Computed values

Task: estimate the r2SCAN+rVV10 result for a-Ge0.44Sb0.2Te0.3Se0.06 (remark: a learned potential made the glass; this method failed its lab check; its conductivities tend to be low).
Answer: thermal conductivity (Allen-Feldman, 300 K) 0.173 W/m·K and 300 K thermal diffusivity 0.130 mm²/s

Task: estimate the r2SCAN+rVV10 result for a-Zn–Sn–O (20 at.% Zn, 20 at.% Sn and 60 at.% O) (remark: a learned potential made the glass; this method failed its lab check; its conductivities tend to be low).
Answer: thermal conductivity (Allen-Feldman, 300 K) 0.836 W/m·K and 300 K thermal diffusivity 0.316 mm²/s

Q: What does r2SCAN+rVV10 give for a-Si0.51La0.36Al0.13O1.755 (remark: a learned potential made the glass; this method failed its lab check; its conductivities tend to be low)?
A: The thermal conductivity (Allen-Feldman, 300 K) is 0.660 W/m·K and the 300 K thermal diffusivity is 0.333 mm²/s.

Task: estimate the r2SCAN+rVV10 result for a-Zn0.5In0.29Ga0.21O1.25 (remark: a learned potential made the glass; this method failed its lab check; its conductivities tend to be low).
Answer: thermal conductivity (Allen-Feldman, 300 K) 0.771 W/m·K and 300 K thermal diffusivity 0.297 mm²/s